At the DFT-r2SCAN level, ordered Mg0.2Hg0.8S0.2Te0.8 in Imm2 shows an a-axis length of 4.548 Å, a unit-cell edge length b of 4.571 Å, a lattice parameter c of 31.59 Å, a theoretical density of 6.925 g/cm³ and an average distance from each atom to its closest neighbor of 2.741 Å. According to DFT-PBEsol, K7CuO4 in Imm2 has a ΔHf of -0.92 eV atom⁻¹. According to DD-r²SCANH, silver tetracyanoborate (AgBC4N4) in P-43m (-1.6% axial strain in the [001] direction) has a calculated minimum vertical band gap of 8.582 eV. At the PBEsol+SOC level, NiGeS3 in P-31m shows a calculated band-gap energy of 0.00 eV. At the LAK level, Zr2TiPd2Ni2As4 in Pm (+3% biaxial strain in the (001) plane) shows a 589 nm reflectivity of 49.95 %, a 589 nm refractive index of 3.489, an extinction coefficient k at 589 nm of 2.781, a 193 nm refractive index of 1.828 and an extinction coefficient k at 193 nm of 1.965. At the MACE-MPA-0 (machine-learned potential) level, dibismuth tetroxide (BiO2) in C2/c ((100)-plane biaxial strain: +1.5%) shows an energy relative to the unstrained structure of 2.877 meV/atom and an average in-plane stress (tensile positive) of 1.907 GPa. According to rVV10, C14H4Te12 in P-1 has an average volume per atom of 20.9 Å3/atom. At the SevenNet-0+D3(BJ) (machine-learned potential) level, MgHgGe2P4 in I-4 (-1.2% uniaxial strain along [001]) shows an average volume per atom of 21.9 Å3/atom.